According to transition-state theory on r2SCAN+rVV10 (no better than guessing on published processes), the initial uptake of HfCl4 after the inhibitor butanoic acid (100 Pa; a layer with a one-molecule gap in each cell wherever it stays) on bare W(110) versus amorphous Si3N4 with 4.3 NH2 and 4.3 NH per nm² (precursor at 10 Pa) (remark: this method missed its lab check on sticking probabilities; first steps on ideal surfaces, not a film's selectivity; one patch of a glass that a learned potential made; the limits are for a further step that takes 1 s or no time; the slab has a lower form; this approach missed its lab check on selectivity; uptake on W(110) is rough) has a lower bound on the orders of magnitude by which uptake is faster on W(110) than on Si3N4 at 250 °C of 0.0 and an upper estimate of log10 of the uptake rate on W(110) relative to Si3N4 at 250 °C of 5.7.